First-principles data

When Zn on Si's site next to interstitial Cu in diamond cubic Si (space group Fd-3m) (in its lowest form at each charge) is calculated with DD-r2SCAN, the relaxation volume in charge state -1 with the Fermi level at the valence band maximum is 6.2 Å^3, the V_rel (q = -1, EF = CBM) is 9.0 Å^3, the slope of defect formation energy vs. (001) biaxial tensile strain, charge state -1, Fermi level at VBM is -49 meV/%, the strain derivative of the defect formation energy for uniaxial stress along [110] (tensile strain positive), charge state -1, EF at the VBM, minimum over defect orientations is -33 meV/% and the max. dE_f/dε over orientations (uniaxial stress ∥ [110], tensile ε > 0, q = -1, EF = E_VBM) is -13 meV/%. When the reaction Ru(EtCp)2 → C14H17Ru* + H* (by C-H scission; Ru(EtCp)2 = bis(ethylcyclopentadienyl)ruthenium) at a full inhibitor layer of 2,2,6,6-tetramethyl-3,5-heptanedione (enol) (bound by Hthd → C11H19O2* + ½ H2; 1.9 per nm²), less one molecule per cell, on pristine Ru(0001) (cell footprint 1.57 nm²) is calculated with r2SCAN+rVV10 (remark: not checked against measurements; the inhibitors move aside, over an unknown barrier), the ETS relative to the separated reactants is -0.44 eV, the activation energy Ea referenced to the adsorbed state is 0.81 eV, the transition-state destabilization by the inhibitor (positive if raised), inhibited minus uninhibited surface at their respective best sites is 1.85 eV and the final-state energy with products adsorbed, relative to reactants at infinite separation is -1.21 eV. When the surface reaction HCOOH_ads → HCOO_ads + H_ads on Mo(110) with 10.7 × 10¹⁴ cm⁻² of preadsorbed F (1.12 nm² of surface per periodic cell) is calculated with RPBE//rev-vdW-DF2 (remark: the layer has a lower arrangement that the search missed; the barrier may be too high, as the path starts above the reactants' lowest state), the change in apparent activation energy relative to the clean surface, both measured from the gas phase is 0.40 eV. When Na at the Ti position in TiAlN2 (space group I41/amd, #141) (chemically ordered alloy) is calculated with RPBE on r2SCAN geometries (remark: not checked against measurements), the dissolution energy of Na with elemental bulk Na and Ti as reference states is 2.72 eV. When an O atom (bonded to 2 Ga and 1 Zn; to 1 In, 2 Ga and 1 Zn without the defect; 2.54 Å from the defect) at interstitial H (charge -1; as a hydroxyl; nearest metals Zn at 2.5 Å, Zn at 2.5 Å, Zn at 2.6 Å, In at 2.7 Å and In at 2.7 Å) in amorphous phase of In-Ga-Zn-O with 2:1:3 cation stoichiometry is calculated with LAK on r2SCAN geometries (remark: such values missed their lab check; a learned potential made the glass; metals trap two of the electrons, and in HSE06 such forms are almost never as stable as charge +1; includes a lasting rearrangement of the glass), the oxygen-17 quadrupolar coupling C_Q is 4.04 MHz. When the reaction O-H* + Ru(EtCp)2 → O-Ru(EtCp)* + EtCpH (Ru(EtCp)2 = bis(ethylcyclopentadienyl)ruthenium) at a full inhibitor layer of dichlorodimethylsilane (bound by SiMe2Cl2 + H* → SiC2H6Cl* + HCl; 2.8 per nm²), less one molecule per cell, on a-SiO2 with a surface OH coverage of 4.1 per nm² (in-plane cell area 1.45 nm², pressure of the gas 10 Pa) is calculated with transition-state theory on HSE06-D3(BJ)//r2SCAN+rVV10 (remark: not checked against measurements; one patch of a glass that a learned potential made; the slab has a lower form; with estimated vibrations), the Arrhenius activation energy referenced to the adsorbed state at 250 °C is 2.80 eV, the log10 of the rate constant from the adsorbed state in s⁻¹ at 250 °C is -15.9, the log10 kr (reverse reaction, kr in s⁻¹) at 250 °C is 7.1, the −kB d ln k_des/d(1/T) of the gaseous product at 250 °C is 0.50 eV, the log10 of the desorption rate constant of the gaseous product in s⁻¹ at 250 °C is 12.9 and the log10 γ (γ = reaction probability per collision) at 250 °C is -26.2. We ran ωB97X-D3(BJ) on the reactant complex of the gas-phase reaction MoCl5 + Si(NH2)4 → Mo(NHSi(NH2)3)Cl4 + HCl (doublet; second reactant: a molecular model of an amino group; surface modeled: silicon nitride) and found that its r_H–Cl (bond formed during the reaction) is 2.66 Å and its MBO(H–Cl) for the bond formed during the reaction is 0.00. We ran r2SCAN+rVV10 on ZnO (wurtzite), Ca content 8.33% of cation sites ((0001) film, εxx = εyy = -3%, single SQS cell (Zn44Ca4O48)) and found that its density is 5.605 g/cm^3, its effective polar-mode frequency perpendicular to the c-axis is 413 cm^-1 and its ω_eff,∥ of the polar phonons (∥ c) is 415 cm^-1. We ran DFT-r2SCAN on an O atom (bonded to 2 Ga and 1 Zn; 2.57 Å from the defect) at an O vacancy holding one H (charge -1; as H on metal; the missing O was bonded to 1 Ga and 2 Zn; nearest metals Ga at 1.8 Å, Zn at 2.1 Å, Zn at 2.6 Å, In at 2.9 Å and Ga at 3.1 Å) in amorphous InGaZnO4 of low density (5.53 g/cm³) (remark: such values missed their lab check; a learned potential made the glass; the structure isn't a minimum in HSE06; it may ionize in a larger cell; metals trap two of the electrons, and in HSE06 such forms are almost never as stable as charge +1; includes a lasting rearrangement of the glass) and found that its oxygen-17 quadrupolar coupling C_Q is 4.26 MHz and its electric-field-gradient (EFG) asymmetry η is 0.86. When the gas-phase dissociative ionization e⁻ + i-C3F7OCH3 → CF3CF(O)CF3 + CH3⁺ + 2 e⁻ (parent molecule: heptafluoroisopropyl methyl ether) is calculated with ωB97M-V//ωB97X-D3(BJ), the thermochemical threshold Eth(0 K) is 13.44 eV. When CHCHO/Ni(111) is calculated with rev-vdW-DF2, the Bader net charge Q_ads is -0.66 e, the adsorption-induced work function change at a coverage of one adsorbate per 0.85 nm² is -0.39 eV and the upper end of the adsorbate's harmonic vibrational spectrum is 2936 cm^-1. When gaseous SiH2(OMe) (name: dihydrido(methoxo)silicon) is calculated with PBE0-D3(BJ)//ωB97X-D3(BJ) (remark: not checked against measurements), the vertical ionization energy is 8.14 eV, the ionization energy (adiabatic) is 7.12 eV, the VEA is 0.49 eV, the adiabatic electron affinity (AEA) is 1.21 eV and the vertical detachment energy of the anion is 1.88 eV.